First-principles data

Within r²SCAN+rVV10, the reaction HfI4 → HfI3* + I* at a full inhibitor layer of 3-hexyne (bound by hexyne → C6H9* + ½ H2; 2.7 per nm²) on clean Cu(111) (1.48 nm² cell) (remark: the inhibitors move aside, over an unknown barrier) is found to have a reacting Hf–I bond distance at the saddle point of 3.98 Å and a reacting I–Cu bond distance at the saddle point of 2.82 Å. The reaction HfI4 → HfI3* + I* at a full inhibitor layer of pyridine (bound by pyridine → C5H4N* + ½ H2; 4.7 per nm²), less one molecule per cell, on clean W(110) (1.48 nm² cell) was studied in r²SCAN+rVV10 (remark: the inhibitors move aside, over an unknown barrier), where its reacting Hf–I bond distance at the saddle point equals 3.61 Å, its reacting Hf–W bond distance at the saddle point equals 3.42 Å and its reacting I–W bond distance at the saddle point equals 2.77 Å.